{"formula": "Li₄Sn₂SO₅", "sg": "Cm", "xc": "MACE-MPA-0+D3(BJ) (machine-learned potential)", "heat of formation [eV per atom]": -1.8}
{"formula": "α-ZrSi", "sg": "Pnma", "case": "(110) slab, 6.6 Å thin film", "xc": "r2SCAN+SOC", "electron work function [eV]": 3.9}
{"formula": "NaMgAsO₄", "sg": "I4̄", "case": "Mo replacing As, substituted fraction x = 1/5", "xc": "DFT (PBEsol)", "remark": "doubtful: the result may have an error that comes from the set-up or the analysis", "largest atomic spin magnetic moment [Bohr magnetons]": 0.466}
{"formula": "TiW2NbO8", "case": "(010) film, about 10 Å thick (on the ordered crystal's own axes)", "xc": "DFT (PBEsol)", "a [angstrom]": 5.718, "cell length b [angstrom]": 6.735, "mean NN distance [angstrom]": 1.955, "thickness d from the bottommost to the topmost atom [angstrom]": 9.978}
{"formula": "Zr₅Zn", "sg": "P4/mmm", "case": "(110) slab, 6.7 Å thin film", "xc": "r2SCAN meta-GGA", "electron work function [eV]": 3.9}
{"formula": "Hf₂CSe", "sg": "R3m", "case": "(112̄0) slab, 5.1 Å thin film", "xc": "HSE06 hybrid DFT", "remark": "doubtful: it includes the strain energy of another functional's geometry", "E_surf [J/m^2]": 2.2}
{"formula": "MoPt₃", "sg": "P6₃/mmc", "xc": "TM", "density of states within about 0.4 eV of the Fermi energy [states/eV per atom]": 0.801}
{"formula": "MoCuAl₄", "sg": "P4/mmm", "case": "vanadium replacing Mo, substituted fraction x = 1/4", "xc": "HSE03", "density of states within about 0.4 eV of the Fermi energy [states/eV per atom]": 0.419, "spin polarisation of the electronic states near the Fermi level [%]": 5.23, "largest atomic spin magnetic moment [Bohr magnetons]": 2.549}